Task: estimate the hybrid DFT (HSE06) result for oxygen-site nitrogen (NO) in ZnBe2BaB2O6F2 in P-3 (16.7% N-doped).
Answer: calculated widest gap near the Fermi level 2.967 eV, calculated gap between filled and empty levels 2.967 eV, net spin moment of the cell 1 μB and largest spin moment on one atom 0.513 μB

Task: estimate the DFT (r2SCAN) result for iridium-site ruthenium (RuIr) in IrTi3O in Cmcm (1 out of 6).
Answer: substitution energy 0.7 eV

Q: What does WC give for CuNi4Co3 in P4mm?
A: The density of states within about 0.4 eV of the Fermi level is 1.203 states/eV per atom, the spin polarisation near the Fermi level is -59.61 % and the largest spin moment on one atom is 1.719 μB.

Task: estimate the DFT (PBEsol) result for the (11-20) facet of Cu2CaBaSi2 in P-3m1 (4.1 Å thick film).
Answer: work function 3.2 eV

Q: What does r2SCAN+D3(BJ) give for nitrogen-site phosphorus (PN) in AgH4WNS4 in I-4 (1 out of 4)?
A: The mean distance from the doped site to its 4 nearest neighbours is 1.395 Å and the change in volume per atom is 1.277 %.

Q: What does mBEEF give for the (11-20) facet of AgKF6 in R-3m (3.8 Å thick film)?
A: The ionization potential is 10.2 eV.

Task: estimate the optB88-vdW result for Mo3W2S2Se8 in Cm.
Answer: calculated band gap 0.9 eV

Task: estimate the vdW-DF3-opt1 result for the (110) facet of Ta2Sr2O7 in C2/m (16.7 Å thick film) (remark: doubtful: it includes the strain energy of another functional's geometry).
Answer: surface energy 0.7 J/m2

Q: What does OFR2 give for the (001) facet of AgAu in Pmma (20.0 Å thick film)?
A: The work function is 4.9 eV.

Task: estimate the r2SCAN+D3(BJ)-ATM result for Ag2Pd2Sr7 in Imm2.
Answer: density of states within about 0.4 eV of the Fermi level 0.582 states/eV per atom

Q: What does GW (G0W0@r2SCAN) give for the (010) facet of PdRb2O2 in Immm (9.2 Å thick film)?
A: The calculated smallest direct gap is 1.641 eV.

Q: What does N12 give for a neutral missing boron atom (VB) in AlIn2BSb4 in P1 (32-atom simulation cell, with respect to the elemental phases) (remark: doubtful: it includes the strain energy of another functional's geometry)?
A: The formation energy is -1.4 eV.